{"formula": "α-cristobalite SiO2(101) with 4.9 single silanols per nm²", "case": "loss peak (mostly the O-H stretch of hydrogen-bonded OH bonded to Si; the 3rd highest in wavenumber of 3 such) in the infrared difference spectrum (after less before, reacting groups only, field normal to the surface, 20 cm-1 line width) of the step Si-O-H* + HfCl4 → Si-O-HfCl3* + HCl (earlier: SiCl4 binds at O-H and loses Cl as HCl, then H2O replaces the grafted group's Cl with OH, releasing HCl (three times)), 1.6 nm² cell", "xc": "r2SCAN+rVV10", "remark": "not checked against measurements; the product may have lower forms", "IR band strength lost per cell, taken as that of one line with the same peak amplitude [km/mol]": 8.1}
{"formula": "amorphous InGaZnO4 with 6.9 OH/nm²", "case": "loss peak (mostly the symmetric C-H stretch of CH3 bonded to N) in the infrared difference spectrum (after less before, reacting groups only, field normal to the surface, 20 cm-1 line width) of the step O-H* + O-SiMe2(NMe2)* → (O)2SiMe2* + HNMe2 (earlier: SiMe2(NMe2)2 binds at O-H and loses NMe2 as HNMe2), lateral cell size 1.2 nm²", "xc": "r2SCAN+rVV10", "remark": "not checked against measurements; one small patch, and a learned potential made the glass; the product may have lower forms", "IR band strength lost per cell, taken as that of one line with the same peak amplitude [km/mol]": 23}
{"formula": "otherwise H-passivated (110) surface of Si", "case": "loss peak (mostly the Si-H stretch of SiH bonded to three Si) in the infrared difference spectrum (after less before, reacting groups only, field normal to the surface, 20 cm-1 line width) of the step AsH3(g) → AsH2* + H* (at two bonded surface atoms (bare Ge and bare Ge)), lateral cell size 1.3 nm²", "xc": "r2SCAN+rVV10", "remark": "not checked against measurements; the product may have lower forms", "IR band strength lost per cell, taken as that of one line with the same peak amplitude [km/mol]": 24}
{"formula": "aminated monoclinic HfO2(001), with 3.8 bridging NH2 and 3.8 bridging OH per nm²", "case": "loss peak (mostly the symmetric N-H stretch of NH2 bonded to two Hf) in the infrared difference spectrum (after less before, reacting groups only, field normal to the surface, 20 cm-1 line width) of the step N-H* + HfCl4 → N-HfCl3* + HCl, 1.1 nm² cell", "xc": "r2SCAN+rVV10", "remark": "not checked against measurements; the product may have lower forms", "IR band strength lost per cell, taken as that of one line with the same peak amplitude [km/mol]": 4.2}